Simulation summary

| Compound | System | Theory | Remark | Result |
|---|---|---|---|---|
| alpha-cristobalite SiO2 (101) surface carrying 4.9 × 10¹⁴ single silanols/cm² | band of the O-H stretch of hydrogen-bonded OH bonded to Si (one mode per cell) at the reacting site after the step O-H* + Ru(EtCp)(dmpd) → O-Ru(EtCp)* + Hdmpd (dmpd = 2,4-dimethylpentadienyl), 1.6 nm² cell | PBEsol | not checked against measurements; the product may have lower forms; rough, from few k-points | infrared intensity (per cell, summed over both in-plane directions) 1300 km/mol |
| otherwise H-covered Si(110) | band of the Si-H stretch of SiH bonded to Ge and two Si (one mode per cell) at the reacting site before the step SiH2Cl* → SiH* + HCl(g) (at two bonded surface atoms (Ge-SiH2Cl and Ge-H)), 1.3 nm² cell | rev-vdW-DF2 | not checked against measurements | infrared intensity (per cell, field normal to the surface) 5.0 km/mol |